Simulation summary

Task: estimate the HSE06-D3(BJ)//r2SCAN+rVV10 result for the reaction Sn* + 4 F* + 4 H2O(g) → Sn vacancy + Sn(OH)4(g) + 4 HF(g) at a top Sn atom (originally bonded to 6 F) on SnF4(001) (1.65 nm² cell) (remark: r2SCAN+rVV10 missed its lab check on which materials etch).
Answer: overall reaction energy per atom removed 5.04 eV

Task: estimate the r2SCAN meta-GGA result for an O atom (bonded to 1 In and 2 Ga; 2.78 Å from the defect) at interstitial H (charge +1; as a hydroxyl; nearest metals Ga at 2.4 Å, Ga at 2.5 Å, Ga at 2.6 Å, In at 2.8 Å and Zn at 2.8 Å) in amorphous In-Ga-Zn oxide (In:Ga:Zn = 2:3:1) (remark: not checked against measurements; a learned potential made the glass; without the cell's charged background, about 0.2 eV higher per unit of positive charge; with the core hole its sign may differ).
Answer: initial-state O 1s binding-energy shift (relative to its element's mean in the defect-free film) -0.34 eV and initial-state O 1s binding-energy shift (relative to the same atom without the defect) 0.04 eV

Task: estimate the r2SCAN molecular dynamics result for the Se PKA in WSe2 (tungsten diselenide) (2H, 3-fold W-coordinated PKA, 150 atoms, T = 0 K, r2SCAN+rVV10 lattice constants, PKA direction [-1 0.24 0.76 0.03] at 38° to a bond, impact parameter 1.0 Å on the Se atom 3.1 Å ahead, one run, E_PKA = 27.1 eV).
Answer: distance of the struck atom from its site (at 5.48 fs) 0.44 Å, distance of the struck atom from its site (at 8.34 fs) 0.67 Å, distance of the struck atom from its site (at 12.93 fs) 1.00 Å, distance of the struck atom from its site (at 18.13 fs) 1.32 Å, distance of the struck atom from its site (at 28.34 fs) 1.80 Å and distance of the struck atom from its site (at 42.79 fs) 2.27 Å

Task: estimate the binary-encounter-Bethe (BEB) theory on G0W0 levels//ωB97X-D3(BJ) result for gaseous imidazole (remark: this method missed its lab check).
Answer: peak total electron-impact ionization cross section 11.0 Å²

Task: estimate the transition-state theory with Eckart tunneling on PBE0-D3(BJ)//ωB97X-D3(BJ) result for the protonolysis reaction TaH2Br3(g) + H2(g) → TaH3Br2(g) + HBr(g) (remark: the same calculation in ωB97M-V missed its lab check on rates).
Answer: log10 of the rate constant in cm³ molecule⁻¹ s⁻¹ (100 °C, high-pressure limit) -30.3, log10 of the rate constant in cm³ molecule⁻¹ s⁻¹ (200 °C, high-pressure limit) -26.3, log10 of the rate constant in cm³ molecule⁻¹ s⁻¹ (300 °C, high-pressure limit) -23.6 and log10 of the rate constant in cm³ molecule⁻¹ s⁻¹ (400 °C, high-pressure limit) -21.8

Q: What does r2SCAN+rVV10 give for the reaction Si-O + H2S → Si-SH + H-O of one molecule with one Si-O bond in organosilicate glass (SiCOH) with CH2 as a quarter of its bridges (modelled as Si32C16O48H32) (at one 1.63 Å bond picked as typical, with the attacked Si bonded to 4 O, and the leaving O to 2 Si at an angle of 144° to the bond) (remark: barely checked against measurements; the glass is a bond-switching model; probably about 0.2 eV too low, to judge by coupled cluster on molecules)?
A: The transition-state energy (relative to the free gas and the empty glass) is 2.20 eV and the activation barrier (from the molecule's lowest state beside the bond) is 2.67 eV.

Task: estimate the r2SCAN-D4/SMD//B3LYP-D4 result for the aqueous cleavage of the Nb-N bond of NbO(OH)2-NHNbO(OH)2 (a cluster model of the oxidised surface of a nitride of Nb) by H2O2 (keeping its O-O bond) (3 further explicit waters, etchant at 1 mol/L, an alternative to the lowest path found, a path on which the metal first binds the new group) (remark: this method missed its lab check; the metal has fewer neighbors than in many solids, so may react far more easily than its film; the metal may hold too few waters; ωB97M-V's barriers on metals are below measured ones; forms with a further bridge, which can be much lower, were left out).
Answer: Gibbs energy barrier at 25 °C (largest rise from the reactants or any minimum reached first) 37.8 kJ/mol

Q: What does RPBE on rescaled r2SCAN geometries give for a freestanding 1.32-nm-thick (101)-oriented thin film of Pt2Si (diplatinum silicide) (space group I4/mmm) (12 atomic layers thick, terminated on each side by Pt 0.82 Å above the next Si plane before relaxation, current in the [1-1-1] direction at 300 K) (remark: not checked against measurements)?
A: The ballistic conductance per width is 7.66 G₀/nm, the ballistic conductance per cross-sectional area is 0.446 ×10¹⁵ S/m², the ratio to the bulk's ballistic conductance per area is 0.568 and the ratio to the bulk's conductivity (at the same constant relaxation time) is 0.391.